DFT results

In4Te2SeS [Cm], -2.25% biaxial strain in the (100) plane; DFT (PBE); strain energy per atom: 5.001 meV/atom; average of the two in-plane principal stresses (tension taken as positive): -1.174 GPa
HfZr2TiO8 [Cm, No. 8], biaxially strained by +1.5% in the (010) plane, cell otherwise fixed; PET-OMat-S+D3(BJ) (machine-learned potential); strain energy per atom: 7.543 meV/atom; average of the two in-plane principal stresses (tension taken as positive): 5.724 GPa
brownmillerite-type Sr2In2O5, uniaxially strained by +0.8% along [100]; DFT (PBEsol); strain energy per atom: 0.231 meV/atom; uniaxial stress σ (positive in tension): 0.821 GPa
SrBiO2I [Cmcm, No. 63], (010) plane strained biaxially by +1%; DFT (PBEsol); strain energy per atom: 1.466 meV/atom; average of the two in-plane principal stresses (tension taken as positive): 1.124 GPa
NaBiTi2O6 [P4mm], +0.5% biaxial strain in the (001) plane; PW91; strain energy per atom: 0.197 meV/atom; average of the two in-plane principal stresses (tension taken as positive): 0.445 GPa
SnPtS4, sheet, -1% biaxial strain in its plane; DFT (PBE); strain energy per atom: 2.511 meV/atom; average in-plane stress (tensile positive): -1.024 N/m
21R-silicon carbide, biaxially strained by +2% in the (0001) plane, cell otherwise fixed; PET-MAD-S 1.6 (machine-learned potential); strain energy per atom: 14.00 meV/atom; average of the two in-plane principal stresses (tension taken as positive): 10.39 GPa
Si5C3Ge2 [Imm2], +3% biaxial strain in the (001) plane; PET-OMat-S (machine-learned potential); strain energy per atom: 15.94 meV/atom; average of the two in-plane principal stresses (tension taken as positive): 5.947 GPa
BaPbTi2O6 [Imm2, No. 44], (001) plane strained biaxially by -1%; r2SCAN meta-GGA; strain energy per atom: 2.710 meV/atom; average of the two in-plane principal stresses (tension taken as positive): -3.472 GPa
Mo4SSe3Te4 [P3m1, No. 156], biaxially strained by +1.6% in the (0001) plane, cell otherwise fixed; PET-OMat-S+D3(BJ) (machine-learned potential); strain energy per atom: 6.574 meV/atom; average of the two in-plane principal stresses (tension taken as positive): 2.906 GPa
HfTi2V3N6 [C2/m, No. 12], uniaxially strained by +2% along [001]; PET-OMAD-S (machine-learned potential); strain energy per atom: 4.972 meV/atom; uniaxial stress σ (positive in tension): 8.146 GPa
natrite (sodium carbonate), (001) plane strained biaxially by +3%; DFT (PBEsol); strain energy per atom: 7.001 meV/atom; average of the two in-plane principal stresses (tension taken as positive): 3.159 GPa
SnSi4Ge5 [Imm2, No. 44], biaxially strained by +2% in the (001) plane, cell otherwise fixed; DFT (PBEsol); strain energy per atom: 8.679 meV/atom; average of the two in-plane principal stresses (tension taken as positive): 3.111 GPa
GaAlTe2, freestanding sheet, +1.6% in-plane biaxial strain; DFT (PBEsol); strain energy per atom: 3.982 meV/atom; average in-plane stress (tensile positive): 1.163 N/m
tungsten dichloride dioxide (WO2Cl2) [Pmc21, No. 26], uniaxially strained by -3% along [100]; rev-vdW-DF2; strain energy per atom: 2.704 meV/atom; uniaxial stress σ (positive in tension): -1.108 GPa
CdZnSeTe [P3m1, No. 156], (0001) plane strained biaxially by +0.5%; PET-OMat-S (machine-learned potential); strain energy per atom: 0.337 meV/atom; average of the two in-plane principal stresses (tension taken as positive): 0.361 GPa